Computed values

According to PBE, a (001) slab of orthorhombic PtGe (12.2 Å slab) has a workfunction of 4.59 eV.
At the PBEsol level, a neutral vacancy on the Ca sublattice in CaS (space group No. 166) (biaxially strained by +1.2% in the (111) plane, supercell of 32 atoms, calcium-rich) (remark: doubtful: it includes the strain energy of another functional's geometry) shows a formation energy of 7.66 eV.
According to PBE, LaCo2Ni2Zn (space group No. 40) (remark: doubtful: it includes the strain energy of another functional's geometry) has a formation energy from the elements of -0.14 eV atom⁻¹.
At the MACE-MPA-0 (machine-learned potential) level, Zr4O4TeS3 (space group R3) shows a bulk modulus B of 117 GPa.
At the PBE level, a (11-20) film of MoC (about 7 Å thick, with Ge for the outermost C) shows a workfunction of 4.64 eV.
At the PBE level, a (110) slab of NiCuAl2 (space group No. 123) (8.3 Å slab) shows an average distance from each atom to its closest neighbor of 2.492 Å, an extent of the slab's atomic coordinates along the surface normal of 6.375 Å and a min. internuclear distance of 2.410 Å.
At the r²SCAN level, a neutral O interstitial in CuIn2O4 (space group No. 227) (supercell size: 28 atoms) (remark: doubtful) shows a near-Fermi-level density of states (DOS, window half-width ≈ 0.4 eV) of 0.209 states/eV per atom, a spin polarization P close to the Fermi level of -69.86 %, a net spin magnetisation per cell of 1.994 μ_B and a largest on-site spin moment of 0.668 μ_B.
According to PBEsol, a (11-20) slab of ordered PbS0.5Se0.5 (space group No. 166) (8.6 Å slab) has an ionization potential of 4.77 eV.
At the LDA level, a neutral Te-on-Mo antisite (next to 6 Se) in MoSeTe (space group No. 187) (24-site supercell, all Δμ = 0 relative to the elemental phases) (remark: doubtful: it includes the strain energy of another functional's geometry) shows a formation energy of 4.05 eV.
At the LDA level, a sheet of α-SnO (space group P4/nmm) (3 layers) shows an ionization potential of 4.55 eV. In the lab, SnO (P4/nmm) shows an ionisation energy of 4.65 eV (film, p-type, measured in air, photoelectron spectroscopy in air).
According to PET-MAD-S 1.6 (machine-learned potential), the (110) surface of B2 CoAl (space group Pm-3m) (6.0 Å film) has a surface formation energy of 2.45 J/m².
At the HSE06@PBE level, the (11-20) surface of Zn2SeTe (space group R3m) (8.4 Å film) shows a conduction band minimum below the vacuum level of 3.53 eV.
According to SevenNet-l3i5 (machine-learned potential), a (100) slab of argutite (GeO2) (11.2 Å slab) has a surface formation energy of 0.79 J/m².
According to LDA, Bi4Sb4S6Te5Se (space group No. 6) has a calculated Eg of 0.50 eV.
At the PBE level, a (010) slab of Li2TaNbO6 (space group No. 38) (13.1 Å slab) shows an ionization potential of 7.48 eV.
According to LDA, a sheet of NbWN2I2 (space group Cm) (1 layer) (remark: doubtful: the cells may differ in a second way, such as a distortion that only some of them made, so their differences needn't come from the stated change) has a near-Fermi-level density of states (DOS, window half-width ≈ 0.2 eV) of 0.417 states/eV per atom.
According to MACE-MPA-0 (machine-learned potential), the neutral B interstitial in Cu3Al4 (space group No. 12) (35-atom supercell, Al-rich conditions) has a formation energy of 0.75 eV.
At the LDA level, a (10-10) slab of ordered Mg0.5Zn0.5Se (space group No. 186) (10.8 Å slab) shows a conduction band minimum below the vacuum level of 4.06 eV.
At the LDA level, C15 ZrZn2 shows a near-Fermi-level density of states (DOS, window half-width ≈ 0.4 eV) of 0.964 states/eV per atom.
At the PET-MAD-S 1.6 (machine-learned potential) level, Cs2HgTeS (space group No. 26) shows a speed of sound (shear waves, polycrystal) of 1.059 km/s and an elastic Debye temperature θD of 100.9 K.
At the PBE level, TiLi (space group No. 221) shows a net magnetization of 0.35 Bohr magnetons per atom.
According to r²SCAN, the (010) surface of YSc2N3 (space group C2/m) (9.9 Å film) has an ionization potential of 2.98 eV.
At the PBE level, the (110) surface of Si2CGe (space group Pmn21) (12.7 Å film) shows a surface formation energy of 1.45 J/m².
At the LDA level, a (11-20) slab of GaAlNAs (space group No. 156) (7.0 Å slab) shows an ionization potential of 5.09 eV.